First-principles data

Experimentally, unstrained Mg3 N2 (anti-bixbyite, Ia-3) has a band gap of 2.8 eV. When Mg3 N2 in #194 ((0001)-plane biaxial strain: +1%) is calculated with revPBE0, the calculated band gap is 3.2 eV.